Calculated properties

With SCAN+rVV10, we obtain for a substitutional nitrogen impurity at the oxygen site (site 3 of 3) in tetragonal Ba3 K1 Nb4 O12 [P4/mmm, #123] (1 of 24 replaced) a mean density of states in a window of roughly ±0.4 eV centred on EF of 0.209 states/eV per atom.

With r²SCAN, we obtain for a substitutional bromine impurity at the oxygen site (next to 4 Y) in cubic Mo2 O7 Y2 [Fd-3m, #227] (1 of 28 replaced) a mean density of states in a window of roughly ±0.4 eV centred on EF of 0.209 states/eV per atom, a spin polarization near EF of 99.96 %, a total spin magnetic moment of the cell of 17 μ_B and a highest spin magnetic moment among all atomic sites of 1.471 μ_B.

Calculations on CaNi4B [P6/mmm] with LDA yield a mean density of states in a window of roughly ±0.4 eV centred on EF of 0.902 states/eV per atom.

With r²SCAN+SOC, we obtain for a substitutional zinc impurity at the copper site (site 1 of 3) in trigonal Ag1 Al6 Cu3 [P3m1, #156] (1 of 12 replaced) a mean density of states in a window of roughly ±0.4 eV centred on EF of 0.258 states/eV per atom.

Calculations on Al substituting for Si in Ag2CuSiS4 [I-4] (1 in 4) with GGA-PBEsol yield a mean density of states in a window of roughly ±0.4 eV centred on EF of 0.563 states/eV per atom.

With vdW-DF-cx, we obtain for Pb substituting for Ru (site 1 of 2) in Ru2Si [Pnma] (6.25% Pb) a mean density of states in a window of roughly ±0.4 eV centred on EF of 0.766 states/eV per atom.

Calculations on ScNi5Ga7 [C2] with OFR2 (remark: doubtful: the average over energy may be far from the value at the Fermi level itself, and can even change the other way) yield a mean density of states in a window of roughly ±0.4 eV centred on EF of 0.505 states/eV per atom.

With optB88-vdW, we obtain for orthorhombic Ag1 Al1 Cu5 Rh1 [Pmm2, #25] a mean density of states in a window of roughly ±0.4 eV centred on EF of 0.447 states/eV per atom.